r²SCAN-D4/SMD//B3LYP-D4 with no outer waters predicts that the aqueous conversion of [Zr(C6H5O7)(OH)2(H2O)2]⁻ (capped octahedral, singlet, ligand bound by 1 alcohol O and 2 carboxyl O, protonated at carboxyl O) to [Zr(C6H5O7)(OH)2(H2O)]⁻ (octahedral, singlet, ligand bound by 1 alcohol O and 2 carboxyl O, protonated at carboxyl O) (balanced by liquid water; ligand, in any protonation state: citrate) (remark: not checked against measurements) has a standard-state Gibbs free energy change (25 °C) of -6.9 kJ mol⁻¹.